{"formula": "Sr/Hf co-doped CaTiO3 perovskite (2 Sr replacing Ca and 2 Hf replacing Ti per 8 f.u.)", "case": "one SQS, stress-free, space group Cc", "xc": "r2SCAN+rVV10", "remark": "not checked against measurements", "effective coordination number (ECoN) of Ca": 7.3, "max. Ca displacement from ideal site [Å]": 0.47, "average Ti–ligand bond length [Å]": 1.940, "minimum bond length around Ti [Å]": 1.818, "effective coordination number (ECoN) of Ti": 5.5, "max. Ti displacement from ideal site [Å]": 0.18}
{"formula": "Ca/Hf co-doped SrTiO3 perovskite (1 Ca replacing Sr and 1 Hf replacing Ti per 8 f.u.)", "case": "single quasirandom supercell with P1 symmetry at zero stress", "xc": "r2SCAN+rVV10", "remark": "not checked against measurements", "effective coordination number (ECoN) of Ca": 9.1, "max. Ca displacement from ideal site [Å]": 0.22, "average Ti–ligand bond length [Å]": 1.948, "minimum bond length around Ti [Å]": 1.873, "effective coordination number (ECoN) of Ti": 5.8, "max. Ti displacement from ideal site [Å]": 0.13}
{"formula": "polar orthorhombic (Pca21) HfO2 with Ca on 6.25% of the cation sites and compensating vacancies on 3.12% of the O sites", "case": "clamped to the polar phase's (111) plane at -2% biaxial strain, in its own lowest orientation, one quasi-random Hf30Ca2O62 cell", "xc": "r2SCAN+rVV10", "Ca effective coordination number": 5.9, "mean bond distance of Ca to its bonded neighbours [Å]": 2.286, "Hf effective coordination number": 6.6, "mean bond distance of Hf to its bonded neighbours [Å]": 2.111, "O effective coordination number": 3.4, "mean bond distance of O to its bonded neighbours [Å]": 2.115}
{"formula": "(111)-oriented BaTiO3/CaTiO3 perovskite superlattice", "case": "2 and 2 cation planes in turn, stress-free, space group R3", "xc": "r2SCAN+rVV10", "remark": "not checked against measurements", "effective coordination number (ECoN) of Ca": 8.4, "max. Ca displacement from ideal site [Å]": 0.26, "average Ti–ligand bond length [Å]": 1.949, "minimum bond length around Ti [Å]": 1.870, "effective coordination number (ECoN) of Ti": 5.5, "max. Ti displacement from ideal site [Å]": 0.22}